LaYRu2Pb2Si2 (P-1) was studied in r2SCAN+rVV10, where its density of states N(E) averaged over approximately EF ± 0.4 eV equals 0.392 states/eV per atom and its energy of mixing ΔE_mix (reference states: LaRuPbSi and YRuPbSi, both in space group P21/m) equals 8.141 meV atom⁻¹. Within DFT (PBEsol), BaSc₂Pt₂ (I4/mmm, no. 139) is found to have a density of states N(E) averaged over approximately EF ± 0.4 eV of 0.819 states/eV per atom. Ru₂Al₃ (I4/mmm, no. 139) was studied in DFT (PBEsol), where its density of states N(E) averaged over approximately EF ± 0.4 eV equals 0.348 states/eV per atom. Within MS0, a neutral vacancy on the Ba sublattice (9-fold site) in Ba₃LaFe₂O₉ (P3̄m1, no. 164) (30 atoms per supercell) is found to have a density of states N(E) averaged over approximately EF ± 0.4 eV of 0.143 states/eV per atom, a spin polarization near the Fermi level of -76.60 %, a net spin magnetisation per cell of 12 μ_B and a maximum site-projected spin moment of 2.375 μ_B.